{"compound": "Co on an interfacial Si site (coherent interface, C54 TiSi2(001) / O-terminated α-quartz SiO2(0001))", "system": "substituting on the most compressed Si site, one solute atom per 0.59 nm², matched at 1:1 surface cells, rotated by 0.1°, SiO2 strained by -2.9% and -3.4%, with a the shortest axis and c the longest", "method": "r2SCAN", "remark": "not checked against measurements; an idealized interface, with no sites tried inside the SiO2", "solute binding energy relative to a substitutional site in bulk TiSi2, negative if bound [eV]": -1.30}